Crystal, Symmetry, Case, Functional, Remark, Electron affinity χ from a semilocal functional [eV], Ionisation energy I at the semilocal level [eV]
AgTa₃O₈, Ibam, (011) slab, r²SCAN, about 1.1 eV less on a face of like energy, 4.75, 7.25
Li₂CaTiO₄, I-42m, (001) slab, r2SCAN+rVV10, -, 0.33, 5.27
K₂WO₄, C2/m, (001) slab, r2SCAN+rVV10, about 2.0 eV less on a face of like energy, 1.80, 7.00
MgSb₂Te₄, R-3m, (0001) slab, r2SCAN+rVV10, -, 4.02, 4.64
sulvanite Cu3NbS4, P-43m, (100) surface, r2SCAN+rVV10, -, 2.99, 4.82
BiMg₂VO₆, Cmcm, (130) slab, r²SCAN, -, 2.90, 6.74
Ag₂PdF₄, I4/mmm, (101) slab, r2SCAN+rVV10, -, 4.51, 6.40
defect chalcopyrite ZnAl₂Te₄, -, (100) slab, r2SCAN+rVV10, about 0.4 eV less on a face of like energy, 4.12, 6.02
BiGa₂S₄, P4/nnc, (100) slab, r2SCAN+rVV10, -, 3.93, 6.77
BiCdS2Cl, Pnma, (101) surface, r²SCAN, -, 4.22, 6.55
sodalite-type Ca₄Al₆O₁₃, -, (110) slab, r²SCAN, a learned potential puts a cut that couldn't be used 1.15 J/m² lower, 2.65, 7.17
B-type Ho₂O₃, -, (20-1) slab, r²SCAN, 4f levels left out, 2.00, 6.64
GdV₃O₉, C2/c, (10-1) slab, r2SCAN+rVV10, a learned potential puts a cut that couldn't be used 0.07 J/m² lower, 5.93, 8.95
orthorhombic ZnGeN₂, -, (010) slab, r2SCAN+rVV10, -, 4.03, 6.33
Ca2BeSi2O7, P-421m, (101) surface, r2SCAN+rVV10, about 1.5 eV more on a face of like energy, 1.14, 6.90
Rb2NiO2, I4/mmm, (001) surface, r2SCAN+rVV10, about 1.0 eV more on a face of like energy, 1.26, 3.27
ScSbS₃, P2₁/m, (001) slab, r2SCAN+rVV10, -, 4.82, 5.71
CdC₄N₂H₁₄Cl₄, P2₁/c, (001) slab, r2SCAN+rVV10, about 0.3 eV less on a face of like energy, 3.28, 7.37
Zn₂GeSe₄, I-42m, (101) slab, r2SCAN+rVV10, -, 4.04, 6.08
YBiOSe2, P4/nmm, (001) surface, r2SCAN+rVV10, -, 4.47, 5.35
Cu2HgSiTe3Se, Cm, (221) surface, r2SCAN+rVV10, about 0.4 eV less on a face of like energy; a learned potential puts a cut that couldn't be used 0.07 J/m² lower, 4.75, 4.90
NaAsF₆, R-3, (01-12) slab, r2SCAN+rVV10, -, 3.73, 10.39
GaAl₄Sb₅, Imm2, (010) slab, r2SCAN+rVV10, -, 3.68, 4.93
SrZrGeO₅, C2/c, (100) slab, r2SCAN+rVV10, -, 2.45, 6.80
Ag₂SeF₆, P4₂/mnm, (110) slab, r2SCAN+rVV10, -, 3.37, 6.30
Zn₈Se₇S, F-43m, (110) slab, r2SCAN+rVV10, -, 4.06, 5.97
Cs2NaCrF6, R-3m, (01-12) surface, r2SCAN+rVV10, -, 0.78, 4.41
Tl₂ZnF₄, I4/mmm, (001) slab, r2SCAN+rVV10, -, 2.31, 6.18
K₂HgSnSe₄, I-42m, (110) slab, r2SCAN+rVV10, about 2.1 eV more on a face of like energy, 1.90, 3.83
LiInSnSe₄, I-4, (100) slab, r2SCAN+rVV10, about 0.4 eV less on a face of like energy, 4.94, 6.72
CaMn₂F₆, P4₂/mnm, (110) slab, r2SCAN+rVV10, -, 2.72, 5.98
ZrOTe, P4/nmm, (001) slab, r2SCAN+rVV10, -, 4.52, 5.26